Simulation summary

We ran HSE06 on r²SCAN geometries on vacancy-mediated migration of Si in Al1 N2 Ti1 (I4₁/amd) (alloy with ordered site occupancy, diffusing atom at a N lattice site, forming a pair with a missing N atom) (remark: not checked against measurements; a hybrid on so coarse a k-mesh is unreliable in a metal; activation energies built on it missed their lab check) and found that its migration barrier in all three dimensions is 3.52 eV.
When the Hf monovacancy on the mixed Hf–Si termination of C49-type HfSi₂(001) (ideal, unreconstructed surface) is calculated with RPBE (remark: the same calculation in r2SCAN missed its lab check on pure metals' adatoms; its lowest form is Si vacancy plus Si on Hf's site; a lower path may exist; this ideal face wouldn't be stable in equilibrium), the diffusion barrier Em along [100] is 2.04 eV, the ΔEf + ΔEm for diffusive transport along [100], stoichiometric crystal at 300 °C is 2.55 eV, the hopping barrier along [100] measured from the deepest metastable state on the hop path is 2.02 eV and the transition state energy ETS along [100] with the unreconstructed defect as the energy zero is 1.95 eV.
When a native Al interstitial in Al5 Mo1 (R3̄c) is calculated with RPBE (remark: the same calculation in r2SCAN missed its lab check on diffusion in compounds), the in-plane migration energy Em (⊥ c) is 0.25 eV and the activation energy for diffusion in the basal plane (formation + migration), stoichiometric crystal at 300 °C is 4.53 eV.
When Si on Ta's site paired with one Ta vacancy in Ta2Si (I4/mcm) is calculated with DFT-r2SCAN (remark: this method missed its lab check on diffusion in compounds; a lower path may exist), the in-plane migration energy Em (⊥ c) is 3.75 eV, the activation energy for diffusion in the basal plane (formation + migration), stoichiometric crystal at 300 °C is 8.48 eV, the diffusion barrier within the basal plane with the lowest metastable state along the pathway as the energy zero is 3.21 eV, the migration barrier along c is 3.36 eV, the Q∥c (formation plus migration), stoichiometric crystal at 300 °C is 8.08 eV and the migration barrier along the c axis relative to the lowest metastable state on the path is 2.98 eV.